Simulation summary

α-cristobalite SiO2(101) slab bearing 4.9 single silanols (≡Si-OH) per square nanometer of surface, band of the bend of OH bonded to Hf and Si (one mode per cell) at the reacting site after the step Hf-O-H* + ZnEt2 → Hf-O-ZnEt* + C2H6 (earlier: HfCl4 binds at O-H and loses Cl as HCl, then H2O replaces the grafted group's Cl with OH, releasing HCl (three times)), 1.6 nm² cell by r2SCAN+rVV10 (remark: such values missed their lab check in r2SCAN+rVV10; the product may have lower forms) → harmonic wavenumber 1012 cm-1
β-Si3N4(0001) with 6.0 NH2 and 6.0 NH per nm², band of the antisymmetric N-H stretch of weakly hydrogen-bonded NH2 bonded to Hf and Si (the lower in wavenumber of 2 such; one mode per cell) at the reacting site before the step N-HfCl(NH2)2* + NH3 → N-Hf(NH2)3* + HCl (earlier: HfCl4 binds at N-H and loses Cl as HCl, then NH3 replaces the grafted group's Cl with NH2, releasing HCl (twice)), 1.5 nm² cell by r2SCAN+rVV10 (remark: such values missed their lab check in r2SCAN+rVV10) → harmonic wavenumber 3521 cm-1, harmonic wavenumber with D in place of H 2586 cm-1
monoclinic HfO2 (space group P21/c), La on Hf's site next to interstitial H, charge 0, C1 symmetry, local vibrational mode: the highest of 2, mainly a stretch of O-H by HSE06 at r2SCAN's lattice → harmonic wavenumber 3622 cm-1